We ran r2SCAN on Y₂PS [R3̄m] and found that its resistivity ρ at 300 K is 15.2 micro-ohm cm.
We ran PBEsol on ScRu₂Al [Fm3̄m] and found that its direction-averaged CLTE (PBEsol, full QHA, T = 300 K) is 9.7 ppm/°C, its degree of compensation of positive thermal expansion by NTE modes at T = 300 K, calculated with PBEsol is 0.0 % and its PBEsol-calculated average linear TEC mismatch with a 8 × 10⁻⁶ K⁻¹ target in the range 300–1000 K is 2.1 ppm/°C.
We ran r2SCAN on RbAsH2 [Amm2] and found that its ρ is 3.10 g/cc, its E_hull (compound itself excluded from the hull) is 13 meV/atom and its cohesion energy is 2.36 eV per atom.
When ScZr₂Ru₂Cu [P3̄m1] is calculated with PBE, the ρ is 7.90 g/cc, the E_hull (compound itself excluded from the hull) is 24 meV/atom, the cohesion energy is 6.10 eV per atom and the N(EF) is 0.52 per eV per atom.
When CsAg3S2 [C2/m] is calculated with r²SCAN+rVV10, the m*_DOS,e is 0.27 m0, the lightest principal electron mass is 0.28 m0, the electron effective mass in the heaviest direction is 0.31 m0, the interband spacing to the next-higher band at the electron band edge is 1.31 eV, the hole DOS mass is 2.99 m0 and the smallest principal effective mass of holes is 0.34 m0.
When Cs5Ag2Cl4 [I4/mmm] is calculated with r²SCAN, from the optical spectrum, the intraband plasma energy ħω_p is 2.54 eV.
When TlI-type tin(II) sulfide is calculated with r²SCAN+rVV10, the ρ is 5.25 g/cc, the E_hull (compound itself excluded from the hull) is 23 meV/atom and the cohesion energy is 3.77 eV per atom. Measurements on SnS (Pnma) find a density of 5.08 g/cm³ (288 to 298 K) and a cohesive energy of 682 kJ/mol (heats of formation).
When CsBiMgSe3 [Cmcm] is calculated with r²SCAN, of the electrons alone, at long wavelengths, the birefringence δ is 0.906 and the index of refraction (n) is 2.674.
We ran r2SCAN on Ba₄HgCdAs₄ [Cm] and found that its magnetic moment is 0.00 μ_B/atom.
When Na₃TmHg₂Pb₂ [Pn3̄m] is calculated with PBEsol, Reuss's bound at 300 K, the bulk modulus in the Reuss approximation at 300 K calculated with the PBEsol functional is 34.8 GPa.
We ran HSE06 on CsSbB₆O₁₂ [R3] and found that its calculated energy gap is 6.72 eV.
When ZrNBr [Pmmn] is calculated with derived from perturbation theory for the dielectric response (r²SCAN), the maximum principal refractive index n_max is 2.50 and the largest principal value of Z*(Zr) is 6.34 e.